First-principles data

AsLaSrTe (space group R3m, rhombohedral) by r2SCAN+SOC (remark: The undoped crystal's own electrons and holes change the coefficient by 10 μV/K or more up to 10¹⁸ per cm³ at 900 K, and the second set's often at heavier doping and lower temperature too. Those values hang on the gap, and on giving electrons and holes the same relaxation time. r2SCAN usually makes a gap too narrow. HSE06 gives these bands a gap of 1.12 eV) -> thermoelectric power of the undoped crystal parallel to the a axis at 600 K -248 μV/K, thermoelectric power of the undoped crystal parallel to the a axis at 900 K -223 μV/K, Sc (undoped, 600 K) -252 μV/K, Sc (undoped, 900 K) -216 μV/K